Calculated properties

alpha-neptunium, (001)-oriented surface, 8.3 Å thick by LDA+SOC => surface energy per unit area 3.0 J/m2
hexagonal Sc4As3Te (P6_3/mmc) by HSE06 hybrid DFT => electronic density of states near the Fermi level (within about 0.4 eV) 0.244 states/eV per atom
tetragonal Ra2SH2 (I4/mmm) by r2SCAN meta-GGA => Hill-averaged shear modulus GH 15.35 GPa, Young's modulus (Voigt–Reuss–Hill average) 40.33 GPa, single-crystal elastic constant C11 75.22 GPa, single-crystal elastic constant C12 11.92 GPa, single-crystal elastic constant C13 19.15 GPa, single-crystal elastic constant C33 74.51 GPa
trigonal ordered TiMoSe0.5Te3.5 (P3m1), Bi(Te) defect (site 2 of 7), substitution level 1/21 by r2SCAN+SOC => electronic density of states near the Fermi level (within about 0.4 eV) 0.381 states/eV per atom
orthorhombic TiWMoAl9 (Fmm2), Vac(Al)[0] defect (next to 8 Al, 1 Mo, 1 Ti and 2 W), 36-atom supercell by r2SCAN+SOC => electronic density of states near the Fermi level (within about 0.4 eV) 0.238 states/eV per atom
orthorhombic Ni5Si2 (Cccm) by DFT-LDA (remark: doubtful: it includes the strain energy of another functional's geometry) => formation energy -0.5 eV atom⁻¹; vs expt.: Ni5Si2 (P321): formation enthalpy = -302 kJ/mol (298 K)
hexagonal Sc3RuAl3Sn2 (P-62m), W(Sc) defect, substitution level 1/9 by OFR2 (remark: doubtful: it includes the strain energy of another functional's geometry) => ΔE_sub 3.4 eV
orthorhombic Co3NiCu4 (Fmm2) by PBEsol+DMFT => largest local d moment surviving at long times in the paramagnet 1.237 μ_B, largest unscreened (instantaneous) d-shell local moment 1.703 μ_B, quasiparticle mass enhancement factor m*/mb 3.260
orthorhombic ordered K0.5Li0.5CuCl2 (I222) by DFT (PBEsol) => computed band gap Eg 2.2 eV
tetragonal NbCuAl (I4mm), (110)-oriented surface, 4.1 Å thick by r2SCAN meta-GGA => WF 4.5 eV
tetragonal Ba3Nb2S7 (I4/mmm), Ta(Nb) defect, substitution level 1/4 by r2SCAN meta-GGA => cell parameter a 4.840 Å, lattice parameter c 25.52 Å, doped-site bond distance d_avg, averaged over the 6 nearest neighbours 2.431 Å, change in average atomic volume -0.175 %
rhombohedral Zr3Mo3N4 (R32), Hf(Zr) defect, substitution level 1/12 by r2SCAN+rVV10+SOC (remark: doubtful: it includes the strain energy of another functional's geometry) => ΔE_sub 0.1 eV
Ti6IrPd (Pm-3) by r2SCAN+SOC => electronic density of states near the Fermi level (within about 0.4 eV) 1.271 states/eV per atom
15R-carborundum, Ru(Si) defect (site 2 of 5), substitution level 1/20 by HSE06 hybrid DFT (remark: doubtful: it includes the strain energy of another functional's geometry) => ΔE_sub 3.9 eV
monoclinic In4Al3AsSb6 (Cm), As(i)[0] defect, 42-atom simulation cell, with respect to the elemental phases by DFT-LDA (remark: doubtful: it includes the strain energy of another functional's geometry) => formation enthalpy 1.7 eV
SnLaBiPbO6 (R3) by DFT (PBEsol) => ρ_calc 8.193 g cm⁻³, average nearest-neighbour interatomic distance 2.186 Å, cell parameter a 5.999 Å, lattice parameter c 30.04 Å, average distance between Bi and its 3 nearest neighbours 2.317 Å, average distance between La and its 3 nearest neighbours 2.370 Å